Simulation summary

LC-ωPBE-D3(BJ)/SMD//B3LYP-D4 predicts that the aqueous cleavage of the Si-N bond of SiH(NH2)2-NHSiH3 (a cluster model of hydrogen-rich nitride or polysilazane) by water (helped by H3PO4) (3 further explicit waters, etchant at 1 mol/L, associative path) (remark: this method missed its lab check; the change with temperature is unreliable; probably overstates the barrier, as another protonated group would leave first; another of the molecules may react from a side branch more easily; ωB97M-V's Si-N barriers are far below those from measured etch rates) has a log10 of the Eyring rate per bond in s⁻¹ (80 °C, 1 mol/L of etchant) of 5.0 and a log10 of the Eyring rate per bond in s⁻¹ (160 °C, 1 mol/L of etchant) of 6.2.
r2SCAN on HSE06 geometries predicts that the $\mathrm{Nb_{Zr}}$-$\mathrm{H_{i}}$ associate in m-zirconium oxide (charge -1, spin 1/2, about C1 symmetry, nucleus: Nb with 1 H at 1.77 Å and 7 O at 2.08 to 2.34 Å, part of the defect and with the most spin) has a net spin on the atom (in its Voronoi cell) of 0.753 electrons.
r²SCAN predicts that Be migration by the vacancy mechanism in TaN (P-62m) (on Ta's site, paired with a vacancy of Ta, rich limits set by the pure elements or spontaneous vacancies, ignoring other compounds) (remark: this method missed its lab check; may not be converged with the cell's size; diffusion in real samples may be far faster) has an activation energy of diffusion with equilibrium vacancies (Ta-rich) of 7.09 eV and an activation energy of diffusion with equilibrium vacancies (N-rich) of 4.39 eV.
BEEF-vdW on rev-vdW-DF2 geometries predicts that an ordered monolayer of the thiol C6H5F9S (R-SH → RS* + ½ H2, R = 1H,1H,2H,2H-perfluorohexyl) on bare Cu(100) surface (coverage 2.25 molecules nm⁻², 1 per surface cell) (remark: not checked against measurements; without the metal adatoms that real thiolates bind) has a reaction energy per molecule (from the uncoated surface and the gas, negative if favourable) of -1.52 eV.
HSE gives Cl on C's site next to Ti on Si's site in 4H-SiC (P63mc) (4H polytype, charge 0, spin 1/2, on the quasi-cubic site of C and the quasi-cubic site of Si, about Cs symmetry, nucleus: Ti with 4 C at 1.96 to 2.39 Å, 1 Cl at 2.41 Å and 1 Si at 2.64 Å, part of the defect and with the most spin) (remark: the ground state is unsure) a net spin on the atom (in its Voronoi cell) of 0.767 electrons, a net s spin on the atom (in its PAW sphere) of 0.006 electrons, a net p spin on the atom (in its PAW sphere) of 0.004 electrons and a net d spin on the atom (in its PAW sphere) of 0.707 electrons.
RPBE on r2SCAN geometries gives $\mathrm{In_{i}}$ migration in hexagonal vanadium aluminium carbide (V$_2$AlC) (P6$_3$/mmc) (remark: not checked against measurements) a migration barrier (within the (001) plane) of 0.99 eV, a upper bound on the migration barrier (in all three dimensions) of 8.18 eV, a solution energy at the highest saddle (against bulk In) of 5.29 eV, an energy of the true interstitial above the lowest form, where it takes a host atom's site of 0.95 eV and a migration barrier as a true interstitial, never resting on a host atom's site of 7.46 eV.
r2SCAN+rVV10 gives a surface Ge atom (bonded to 3 Ge, and to O of the adsorbate; 0.5 Å below the adsorbate-free surface's top heavy atom) beside the adsorbed product of the step MoO2Cl* → MoO2* + Cl* (earlier: MoO2Cl2 dissociates at its bond to Cl) on bare Ge(100), with buckled dimers (p(2×2)) (coverage 0.78 per nm²) (remark: the product may have lower forms) a shortest bond length Ge-Ge of 2.45 Å, a longest bond length Ge-Ge of 2.52 Å and a bond length Ge-O (to the adsorbate) of 1.87 Å.
RPBE//r2SCAN+rVV10 gives the reaction O-H* + ZrI4 → O-ZrI3* + HI (first ligand exchange) on hydroxylated monoclinic HfO2(-111), with 2.3 terminal OH and 2.3 bridging OH per nm² (1.31 nm² cell) (remark: not checked against measurements; other bonds change too) a reaction energy (from the separated reactants to the separated products) of 0.19 eV, a reaction energy (from the separated reactants to the adsorbed products, before desorption) of 0.23 eV and a desorption energy of the gaseous product of -0.04 eV.